- ZrSi2 [Cmcm], K migration by the vacancy mechanism, on Si's site, paired with a vacancy of Si, axes c < a < b: r²SCAN Bader charge of K (in the lowest state) 0.56 e, magnetic moment of K (in the lowest state) 0 μB, relaxation volume (in the lowest state) 10.2 Å³, shortest K-Zr distance (in the lowest state) 2.76 Å, shortest K-Si distance (in the lowest state) 2.99 Å
- niobium mononitride (NbN) [No. 187], K diffusion via vacancies, on the Nb sublattice, in a pair with one Nb vacancy: r²SCAN (remark: a structure wasn't relaxed in its final electronic state) Bader charge of K (at the transition state) 0.61 e, magnetic moment of K (at the transition state) 0.07 μB, relaxation volume (at the transition state) 4.0 Å³, shortest K-N distance (at the transition state) 2.34 Å, shortest K-Nb distance (at the transition state) 2.87 Å
- zirconium boride (ZrB2) [No. 191], K atom occupying a Zr lattice site: r²SCAN Bader charge of K 0.51 e, magnetic moment of K 0 μB, relaxation volume 6.9 Å³, shortest K-B distance 2.60 Å, shortest K-Zr distance 3.16 Å
- dinickel silicide (Ni2Si) [No. 62], K diffusion via vacancies, replacing nickel, paired with a nickel vacancy, b the shortest and c the longest axis: r²SCAN (remark: in the lowest pair an atom of Si has filled the Ni vacancy and left its own site empty) Bader charge of K (in the lowest state) 0.57 e, magnetic moment of K (in the lowest state) 0 μB, relaxation volume (in the lowest state) 11.9 Å³, shortest K-Ni distance (in the lowest state) 2.50 Å, shortest K-Si distance (in the lowest state) 2.97 Å
- K_i in amorphous Ru70Ta30, atom relaxed after insertion at the largest voids, unweighted mean over sites: r²SCAN (remark: a learned potential made the glass) Bader charge of K (at the easiest hop's saddle) 0.53 e, Bader volume of K (at the easiest hop's saddle) 13.7 Å³, magnetic moment of K (at the easiest hop's saddle) 0 μB, distance from K to its nearest atom (at the easiest hop's saddle) 2.63 Å
- niobium trialuminide (NbAl3) [No. 139], K diffusion via vacancies, on the Al sublattice, in a pair with one Al vacancy: r²SCAN Bader charge of K (in the lowest state) 0.48 e, magnetic moment of K (in the lowest state) 0 μB, relaxation volume (in the lowest state) 8.4 Å³, shortest K-Nb distance (in the lowest state) 2.62 Å, shortest K-Al distance (in the lowest state) 2.85 Å